Calculated properties

At the r2SCAN+rVV10 level, ZrCuRbTe2S (Cmcm) shows a 450 nm reflectance of 31 %, a 550 nm reflectance of 39 %, a 633 nm reflectance of 36 % and a 650 nm reflectance of 36 %.
According to DFT-r2SCAN, TaTi3C2N2 (R-3m) has a 450 nm reflectance of 28 %, a 550 nm reflectance of 30 %, a 633 nm reflectance of 43 % and a 650 nm reflectance of 47 %.